DFT results

The reaction O-[C3H9Si]* + MoO2Cl2 → O-MoOCl2(O[C3H9Si])* at a full inhibitor layer of (dimethylamino)trimethylsilane (bound by SiMe3(NMe2) + H* → SiC3H9* + C2H7N; 3.4 per nm²) on Si(100)-2×1 fully covered by H–Si–Si–OH dimers with the same orientation along the row (surface cell area 1.18 nm²) was studied in r2SCAN+rVV10 (remark: not checked against measurements), where its transition-state energy relative to the separated reactants equals 2.01 eV, its E_a from the adsorbed state equals 2.35 eV and its reaction energy to the adsorbed products, relative to the separated reactants equals 0.43 eV.
An O atom (bonded to 1 Ga and 2 Zn; 3.13 Å from the defect) at an O vacancy (charge +2; the missing O was bonded to 1 Ga and 2 Zn; nearest metals Zn at 2.3 Å, Zn at 2.6 Å, Zn at 2.7 Å, Zn at 2.7 Å and Ga at 3.1 Å) in amorphous oxide of Ga and Zn in the atomic ratio 1:5 was studied in DFT (r2SCAN) (remark: not checked against measurements; a learned potential made the glass; includes a lasting rearrangement of the glass; without the cell's charged background, about 0.2 eV higher per unit of positive charge; with the core hole its sign may differ), where its O 1s binding energy shift without final-state effects, relative to the O average in the defect-free film equals -0.17 eV and its change in the atom's initial-state O 1s binding energy on introducing the defect equals 0.46 eV.
a pair of neutral Se and Pb atoms in vacuum (lowest state identified, atoms colliding head-on, vs. initial relative kinetic energy) was studied in scalar-relativistic ωB97M-V (remark: not checked against measurements; lacks spin-orbit coupling, which matters here), where its distance of closest approach at 1 eV equals 1.875 angstrom, its distance of closest approach at 3 eV equals 1.813 angstrom, its distance of closest approach at 10 eV equals 1.669 angstrom, its distance of closest approach at 30 eV equals 1.465 angstrom and its distance of closest approach at 100 eV equals 1.194 angstrom.
gaseous WCl5(AsH3) was studied in PBE0-D3(BJ), where its r_min(W–Cl), centre to ligand equals 2.259 angstrom, its d_max(W-Cl), center to ligand equals 2.321 angstrom, its W-As bond length (central atom to ligand) equals 2.687 angstrom, its partial charge on the central W from IAO population analysis equals 1.18 e and its QTAIM charge on the central W equals 2.27 e.